Calculated properties

- amorphous InGaZnO4 of low density (5.53 g/cm³), O atom (bonded to 1 Ga and 2 Zn; 3.06 Å from the defect) at an O vacancy (charge 0; the missing O was bonded to 1 In, 1 Ga and 1 Zn; nearest metals Zn at 1.4 Å, Ga at 1.7 Å, In at 1.9 Å, Zn at 2.8 Å and Zn at 3.4 Å): r²SCAN (remark: not checked against measurements; a learned potential made the glass; with the core hole its sign may differ) initial-state O 1s core-level binding energy shift relative to the O average in the defect-free film -0.15 eV, defect-induced initial-state shift in the O 1s binding energy of the same atom 0.03 eV